First-principles data

- Ca7CuPt2O12 (C2), chlorine-on-oxygen substitution (site 3 of 6), 1 out of 24: DSH (remark: doubtful) computed maximum bandgap in the neighbourhood of the Fermi energy 3.950 eV
- Co7NiCu4 (P3m1), palladium-on-cobalt substitution (site 4 of 7), Pd doping level: 14.3%: r²SCAN+SOC density of states within about 0.4 eV of the Fermi energy 0.640 states/eV per atom, maximum atom-resolved spin moment 1.909 μB, largest orbital moment magnitude on any atom 0.078 μB
- ScGeO(100) (P4/nmm), 3.7 Å slab: r2SCAN average nearest-neighbour interatomic distance 2.124 Å, geometric slab thickness excluding atomic radii 1.909 Å, shortest interatomic distance d_min 1.976 Å
- CuGeNO(010) (Pmc21), 13.5 Å slab: PBEsol valence band maximum below the vacuum level 5.73 eV
- RuCoAg2 (P-3m1): SevenNet-l3i5 (machine-learned potential) Hill-averaged shear modulus GH 34.71 GPa, aggregate Young's modulus Y (VRH) 96.58 GPa, elastic constant C11 239.5 GPa, elastic constant C12 164.0 GPa, elastic constant C13 80.06 GPa, elastic constant C33 223.4 GPa
- Ag2CdSiS3Se (Cm), arsenic-on-selenium substitution, 1 out of 4: SevenNet-l3i5 (machine-learned potential) ΔE_sub 1.25 eV
- Zn4SnGeO8 (I-4m2), antimony-on-zinc substitution, 1 out of 8: LDA (remark: doubtful: it includes the strain energy of another functional's geometry) ΔE_sub 2.85 eV
- ScRhNiZn (F-43m), cobalt-on-nickel substitution, 1 out of 8: r²SCAN+rVV10 ΔE_sub 0.43 eV
- MgNi3 (P63/mmc), (10-10) surface, 8.9 Å film: v2-sregTM workfunction 3.98 eV
- In2AlGaSe4 (Pm): PBEsol E_form -0.50 eV atom⁻¹
- Zr6CN3 (C2): r2SCAN V/N 14.9 Å³ per atom
- CoPd4Al5(101) (P4/mmm), 8.7 Å slab: PBEsol density of states within about 0.2 eV of the Fermi energy 0.452 states/eV per atom, spin polarization near the Fermi level 2.87 %, maximum atom-resolved spin moment 0.302 μB
- Zr2FeIn(110) (P4/mmm), 11.1 Å slab: LDA (remark: doubtful: it includes the strain energy of another functional's geometry) E_surf 1.56 J/m²
- InGa3Te2Se2 (Cm), ultrathin sheet, thickness 1 layer: r²SCAN+D3(BJ) computed energy gap 1.18 eV
- CaAuSb, (10-10)-oriented film, ~8 Å thick, outermost Au replaced by Hg: PBEsol workfunction 4.55 eV
- α-V2O5 (Pmmn), Ga substituting for V, 1 in 8: OFR2 ΔE_sub 5.85 eV
- Sc2Ni2Zn (Immm), (010) surface, 7.7 Å film: r2SCAN density of states within about 0.2 eV of the Fermi energy 0.888 states/eV per atom
- La3RhIn4 (Im-3m): LDA+SOC (remark: doubtful: it includes the strain energy of another functional's geometry) energy of mixing ΔE_mix (reference states: RhIn and LaIn, both in space group Pm-3m) 316.5 meV atom⁻¹
- AlB2-type MnB2, palladium-on-manganese substitution, 1 out of 8: HISS (remark: not the ground state) density of states within about 0.4 eV of the Fermi energy 0.221 states/eV per atom, spin polarization near the Fermi level 41.81 %, total magnetic moment per cell 27.74 μB, maximum atom-resolved spin moment 4.047 μB
- SnGeSi7C3 (Cm): r2SCAN computed energy gap 0.00 eV
- Sb2NiCS2 (Cm): HSE06 computed energy gap 0.00 eV
- CaRh2Ge2(100) (I4/mmm), 4.1 Å slab: HSE06 workfunction 4.29 eV
- Co4Sb4TeS3 (P1): PBEsol computed energy gap 0.00 eV
- MnB2TiO6 (R-3), neutral vacant titanium site, 40-atom supercell, referenced to the pure elements: BEEF-vdW (remark: doubtful: it includes the strain energy of another functional's geometry) formation enthalpy 8.28 eV